compound & space group & theory & E$_{form}$ [eV/atom] \\
\hline
Ga$_{2}$CoFe$_{3}$V$_{2}$ & #160 & PBEsol & -0.35 \\